DFT results

Within r2SCAN on r2SCAN+rVV10 geometries, a surface Zn atom (bonded to 3 O, and to Cl of the adsorbate; 1.7 Å below the adsorbate-free surface's top heavy atom) beside reacted SiH2Cl2 (split into ClH2Si (on O and Zn) and Cl (on Ga)) on bare a-InGaZnO$_{4}$ (adsorbed at a surface density of 0.86 × 10¹⁴ per cm²) (remark: one small patch, and a learned potential made the glass; other products may be lower) is found to have a ground-state q$_{Bader}$(Zn) of 1.29 e and a Q$_{Bader}$ of Zn (final state, incl. core-hole charge) of 1.87 e.
The $\mathrm{Ga_{Zn}}$ defect in wurtzite zinc oxide (charge +1, atom: Zn with 4 O at 1.95 to 2.03 Å, 3.3 Å from the defect) was studied in r2SCAN, where its Zn Bader charge q (ground state) equals 1.28 e and its shift in the QTAIM atomic charge of Zn from its value in the defect-free crystal equals 0.01 e.